Simulation summary

[HSE06 on r2SCAN geometries] a-InGaZnO₄ model prepared by cooling at 270 K/ps, O atom (neighbours Ga at 1.84 Å (which has 4 O), Zn at 2.01 Å (4 O), Zn at 2.08 Å (4 O), Zn at 2.10 Å (4 O); 2.9 Å from the defect) at interstitial H (charge -1; as H on metal; nearest metals Zn at 1.6 Å, In at 1.9 Å, Zn at 2.9 Å, In at 3.1 Å and Ga at 3.2 Å) (remark: such values missed their lab check; a learned potential made the glass; usually not the lowest form at this charge; the sign means little, as η is near 1): nuclear quadrupole coupling constant C_Q of ¹⁷O = 2.66 MHz, electric field gradient asymmetry parameter = 0.93